[GGA-PBEsol] hexagonal molybdenum nickel phosphide MoNiP2 (space group P63/mmc, hexagonal), r2SCAN-relaxed structure: (ρ₀λ)_a, constant mean free path = 19.6 ×10⁻¹⁶ Ω m², product of bulk resistivity and electron mean free path for current along c, with constant mean free path = 19.0 ×10⁻¹⁶ Ω m², ρλ product (constant mean free path, from the direction-averaged conductivity) = 19.4 ×10⁻¹⁶ Ω m²
[RPBE//r2SCAN+rVV10] clean Si(001)-(2×1) under −1.5% biaxial strain, reaction SiH3CH3(g) → SiH2CH3* + H* (dissociative adsorption) at the two atoms of one dimer (bare Si and bare Si), surface supercell of 2.29 nm² (remark: not checked against measurements): E_ads before reaction (negative = bound) = -0.05 eV, reaction energy relative to the separated reactants = -1.61 eV